{"formula": "ilmenite-type CuVO3", "sg": "No. 148", "xc": "MACE-MPA-0 (machine-learned potential)", "mean atomic volume [Å^3/atom]": 11}